Ga4TeSeS2, 2D form
functional: DFT (LDA)
remark: doubtful
electron affinity χ: 4.1 eV

InS (space group C2/m), sheet, 2 layers
functional: PBE+D3(BJ)
electron affinity χ: 3.9 eV

Sb2S3 (space group P-3m1, #164), 2D form, 2L
functional: rev-vdW-DF2
electron affinity χ: 5.3 eV

HfSnO4 (space group Cmmm), (100) surface, 10.1 Å film
functional: DFT-PBE
electron affinity χ: 6.4 eV

P-Cu2WS4, 2D form, 3L
functional: DFT-HSE06
electron affinity χ: 4.1 eV

rutile TiO2(001) surface (space group P4_2/mnm, #136), film thickness 5.9 Å
functional: DFT-PBEsol
electron affinity χ: 4.1 eV
expt.: TiO2 (rutile, P42/mnm): electron affinity 3.9 eV (approximate)

ScNbN2Br2 (space group Pmm2, #25), 2D form, 2L
functional: LAK
remark: doubtful
electron affinity χ: 6.9 eV

Sn2SO, sheet
functional: DFT-PBEsol
remark: doubtful
electron affinity χ: 3.7 eV

chalcopyrite AgAlSe2 (space group I-42d), (110) surface, 4.2 Å film
functional: DFT (LDA)
electron affinity χ: 3.6 eV

InScN2(010) surface (space group Cm, #8), film thickness 5.3 Å
functional: r2SCAN+D3(BJ)-ATM
electron affinity χ: 3.2 eV

Zn3O2S(100) surface (space group Imm2, #44), film thickness 6.9 Å
functional: PBE+D3(BJ)
electron affinity χ: 4.2 eV

Ta2AsP, slab model of the (11-20) surface, thickness ~10 Å, Sb replacing the outermost As atoms
functional: DFT-HSE06
electron affinity χ: 4.3 eV